First-principles data

LaYGaIn in F-43m was studied in HSE06, where its calculated band-gap energy equals 0.00 eV.
rock-salt MgSe in Fm-3m was studied in r2SCAN, where its atomic volume equals 20.4 Å^3/atom.